First-principles data

Calculations on one Mn atom dissolved in the fluorosilicate dielectric (SiOF) with 7% F (mean of per-cell minimum-energy sites) with PBEsol on r2SCAN geometries (remark: not checked against measurements; the glass is a bond-switching model) yield a (+2/0) level relative to the valence band maximum of 2.84 eV.
Calculations on the Cu_i defect in ordered Mg0.25Zn0.75Se in P-43m, no. 215 (chemically ordered alloy, elemental reservoirs (Δμi = 0 for all species)) with rev-vdW-DF2 with HSE06 band edges (remark: a lower state may be missing; not checked against measurements) yield a formation energy with the Fermi level at midgap of 1.12 eV and a preferred defect charge q with the electron chemical potential at mid-gap of 1 e.
Calculations on the aqueous cleavage of the Si-O bond of Si(OH)3-OH by water (helped by H2PO4⁻) (3 additional explicit water molecules, 1 M etchant, associative mechanism) with r2SCAN-D4/SMD//B3LYP-D4 (remark: this method missed its lab check; in ωB97M-V/SMD it lies below a neighboring minimum, so is no barrier from that side) yield a free energy of TS1 (Si–O formation with H transfer) relative to the isolated reactants at 25 °C of 44.8 kJ/mol.
With rev-vdW-DF2, we obtain for the band of the antisymmetric C-H stretch of CH3 bonded to N (2 modes per cell) at the reacting site before the step NMe2* → NMe* + CH3* (earlier: NMe2 is adsorbed alone) on clean Ru(0001) (1.0 nm² surface cell) (remark: not checked against measurements) an infrared intensity per cell for polarization perpendicular to the surface of 0.0 km/mol.
Calculations on Co on Ti's site in tetragonal SrTiO3 in I4/mcm (net spin 2 μB at charge +1 and 1 μB at charge 0) with r²SCAN (remark: the same atoms are lower as another defect; the spin is unsure; depends on the cell's size; may include a distortion of the host itself; such values missed their lab check) yield an effective vibrational energy ħΩ of the charge +1 state along the +1/0 configuration coordinate of 31 meV, a Franck–Condon energy EFC in final charge state 0, from the ground-state geometry of initial charge state +1 of 0.80 eV, a Huang–Rhys factor in charge state 0, starting from the geometry of charge state +1 of 19, an effective vibrational energy ħΩ of the charge 0 state along the +1/0 configuration coordinate of 31 meV and a FWHM at 0 K of the luminescence from electron capture by a centre of charge +1 of 0.49 eV.
Calculations on the Pd_In defect in bixbyite In2O3 in Ia-3, no. 206 (charge 0, spin 1/2, on the In site with 6 O at a mean 2.18 Å, about Ci symmetry, nucleus: Pd with 6 O at 2.06 to 2.27 Å, part of the defect and with the most spin) with HSE (remark: transition-metal guests' couplings missed their lab check; the orbital term is left out, and may be large) yield a ¹⁰⁵Pd axial hyperfine constant b (with A∥ = a + 2b) of -36.5 MHz.
Calculations on the Ag_Al defect in ordered In0.5Al0.5P in P-4m2, no. 115 (Δμi = 0 for all elements, relative to the elemental phases) with r2SCAN with HSE06 band edges + a polaron self-interaction correction (remark: not checked against measurements) yield a formation energy with the Fermi level at midgap of 2.92 eV and a preferred defect charge q with the electron chemical potential at mid-gap of -1 e.
Calculations on Au on Ga's site in zinc-blende GaP in F-43m (charge +1, spin 3/2, about Td symmetry, nucleus: P with 4 Ga at 2.36 to 2.37 Å, 5.95 Å from the atom with the most spin, mean of 12 alike) with DD-PBE0 on HSE06 geometries (remark: the ground state is unsure) yield a net unpaired spin inside the atomic Voronoi polyhedron of 0.041 electrons.
With r²SCAN, we obtain for ZnO in P6_3mc, no. 186 (wurtzite, uniaxial tension along [10-11], all other stress components relaxed) a stiffness of the softest long-wavelength acoustic mode at a tensile strain of 18.8% of 5.9 GPa.
Calculations on the band of the symmetric Si-Cl stretch of Cl bonded to Si (mixed with the motion of the slab's own bonds; Si-Si stretch of Si bonded to three Cl and Si; the lower in wavenumber of 2 such; one mode per cell) at the reacting site after the step SiHCl3(g) → SiCl3* + H* (at the two atoms of one dimer (bare Si and bare Si)) on bare silicon (001) surface with a 2×1 reconstruction (2.4 nm² surface cell) with GGA-PBEsol (remark: not checked against measurements; the product may have lower forms; less sure, as it couples to atoms that were held; rough, from few k-points) yield an IR band intensity per simulation cell (sum over both field directions parallel to the surface) of 12 km/mol.
Calculations on Cd in solid solution in NbN in P-6m2, no. 187 (element-rich limits at μi = μi(pure element) or where a vacancy formation energy reaches zero, other compounds neglected) with r²SCAN (remark: not checked against measurements; a structure wasn't relaxed in its final electronic state; a lower, disordered structure isn't counted; this route is in doubt) yield an activation energy for interstitial diffusion at equilibrium under Nb-rich conditions, referenced to the most stable site of 10.77 eV and an activation energy for interstitial diffusion at equilibrium under N-rich conditions, referenced to the most stable site of 13.42 eV.
With HSE06 ΔSCF on r2SCAN geometries, we obtain for an O atom (neighbours Ga at 1.90 Å (which has 4 O), Ga at 2.00 Å (3 O), Ga at 2.02 Å (3 O), In at 2.31 Å (6 O); 2.87 Å from the defect) at an O vacancy holding one H (charge -1; as H on metal; the missing O was bonded to 3 Ga; nearest metals Ga at 2.0 Å, Ga at 2.2 Å, Ga at 2.2 Å, Ga at 3.4 Å and In at 3.5 Å) in amorphous indium-gallium oxide (1:5 In:Ga) (remark: not checked against measurements; a learned potential made the glass; it may ionize in a larger cell; metals trap two of the electrons, and in HSE06 such forms are almost never as stable as charge +1; without the cell's charged background, about 0.2 eV higher per unit of positive charge) an O 1s core-level binding energy shift relative to the O average in the defect-free film of 0.13 eV.